With PBEsol, we obtain for the neutral point defect H_i in hexagonal CsNiBr3 (caesium nickel bromide) [P6_3/mmc, hexagonal] (simulation box of 30 atoms) a net spin moment of the cell of 11 μB and a largest spin moment on one atom of 1.369 μB.
Calculations on the point defect Bi_Te in rhombohedral Ba2SeTe [R-3m, rhombohedral] (1/7 substitution) with r2SCAN yield a net spin moment of the cell of 1 μB.
With r2SCAN+rVV10, we obtain for the point defect In_Si in trigonal Mg2SiO4 (dimagnesium silicate) [P-3m1, trigonal] (1/6 substitution) a net spin moment of the cell of 1 μB and a largest spin moment on one atom of 0.217 μB.
With LAK, we obtain for Ir substituting for Si in ilmenite-type ZnSiO3 [R-3] (1 in 8) a net spin moment of the cell of 1 μB and a largest spin moment on one atom of 0.654 μB.
With AK13, we obtain for the point defect Sb_As in triclinic H2CuFe2As2O10 [P-1, triclinic] (1/4 substitution) (remark: not the ground state) a net spin moment of the cell of 22 μB and a largest spin moment on one atom of 4.166 μB.
With SCAN+rVV10, we obtain for the point defect C_N (site 2 of 4) in rhombohedral Ga5Al3N4P4 [R3m, rhombohedral] (1/12 substitution) (remark: doubtful) a net spin moment of the cell of 0.269 μB and a largest spin moment on one atom of 0.036 μB.
Calculations on the point defect Bi_Se in a sheet of Ga2SeS (1/8 substitution) with PBEsol (remark: doubtful: the moment doesn't fit the electron count, so bands are partly filled on this k-mesh) yield a net spin moment of the cell of 0.555 μB and a largest spin moment on one atom of 0.121 μB.
Calculations on the neutral point defect V_In (site 6 of 7) in rhombohedral In7AlP6As2 [R3m, rhombohedral] (simulation box of 48 atoms) with r2SCAN+rVV10 (remark: doubtful: the moment doesn't fit the electron count, so bands are partly filled on this k-mesh) yield a net spin moment of the cell of 0.556 μB and a largest spin moment on one atom of 0.109 μB.
Calculations on the neutral point defect V_Cd (next to 3 S and 1 Te) in monoclinic Cd4HgS3Te2 [Cm, monoclinic] (simulation box of 30 atoms) with r2SCAN+D4 (remark: doubtful: the moment doesn't fit the electron count, so bands are partly filled on this k-mesh) yield a net spin moment of the cell of 0.784 μB and a largest spin moment on one atom of 0.086 μB.
With LDA, we obtain for the neutral point defect Fe_Ir in tetragonal FeIr4Co3 [I4/mmm, tetragonal] (simulation box of 32 atoms) (remark: doubtful) a net spin moment of the cell of 19.82 μB.
Calculations on the neutral point defect Fe_S in trigonal RbFeS2O8 [P-3, trigonal] (simulation box of 36 atoms) with PBEsol (remark: not the ground state) yield a net spin moment of the cell of 17 μB and a largest spin moment on one atom of 3.835 μB.
Calculations on the point defect S_O in monoclinic EuMoO4 (europium(II) molybdate) [C2/c, monoclinic] (1/16 substitution) with HLE17 (remark: doubtful) yield a net spin moment of the cell of 0.000 μB and a largest spin moment on one atom of 6.486 μB.
Calculations on the point defect Sr_W in monoclinic magnesium wolframate (1/8 substitution) with r2SCAN+D3(BJ)-ATM yield a net spin moment of the cell of 4 μB and a largest spin moment on one atom of 0.836 μB.
With BEEF-vdW, we obtain for the point defect Ge_B in monoclinic CsBC4N4 [C2/c, monoclinic] (1/4 substitution) a net spin moment of the cell of 1 μB and a largest spin moment on one atom of 0.178 μB.
With r2SCAN, we obtain for a neutral F interstitial in HgMnF6 [R-3] (32-atom cell) a net spin moment of the cell of 13 μB and a largest spin moment on one atom of 2.564 μB.
Calculations on the neutral point defect Vac_V (site 2 of 2) in orthorhombic V2NbMoTe8 [Pmm2, orthorhombic] (simulation box of 24 atoms) with HSE06 (remark: doubtful) yield a net spin moment of the cell of 2.475 μB.
With r2SCAN, we obtain for the point defect Ge_Mo in tetragonal La2MoO6 [I4_1/acd, tetragonal] (1/4 substitution) a net spin moment of the cell of 2 μB and a largest spin moment on one atom of 0.347 μB.
With r2SCAN+rVV10, we obtain for the point defect P_S (site 2 of 2) in monoclinic Ag2In2S3Te [C2, monoclinic] (1/12 substitution) a net spin moment of the cell of 1 μB and a largest spin moment on one atom of 0.305 μB.
Calculations on the point defect Ta_Hf in a sheet of HfZr2S6 (1/4 substitution) with HSE06 (remark: doubtful: the k-mesh, or the interpolation on it, may be too coarse) yield a net spin moment of the cell of 1 μB and a largest spin moment on one atom of 0.288 μB.
Calculations on the neutral point defect Ge_Nb in rhombohedral Nb2Mn3Ge [R-3m, rhombohedral] (simulation box of 24 atoms) with revTPSS (remark: doubtful) yield a net spin moment of the cell of 16.76 μB.
Calculations on the neutral point defect V_Si (site 1 of 2) in monoclinic SnGe11Si2 [Cm, monoclinic] (simulation box of 42 atoms) with PBEsol (remark: doubtful: the moment doesn't fit the electron count, so bands are partly filled on this k-mesh) yield a net spin moment of the cell of 0.601 μB and a largest spin moment on one atom of 0.066 μB.
Calculations on Au substituting for Pb in zero-dimensional perovskite Cs4PbBr6 [R-3c] (1 in 4) with PBEsol yield a net spin moment of the cell of 1 μB and a largest spin moment on one atom of 0.368 μB.
With revTPSS, we obtain for a neutral Sb vacancy (next to 3 Ga and 1 In) in In2Ga3PSb4 [Cm] (30-atom cell) (remark: doubtful: the moment doesn't fit the electron count, so bands are partly filled on this k-mesh) a net spin moment of the cell of 0.512 μB and a largest spin moment on one atom of 0.066 μB.
With WC, we obtain for the neutral point defect V_O (site 2 of 2) in monoclinic Mg5NiO6 [C2/m, monoclinic] (simulation box of 36 atoms) a net spin moment of the cell of 5.945 μB and a largest spin moment on one atom of 1.517 μB.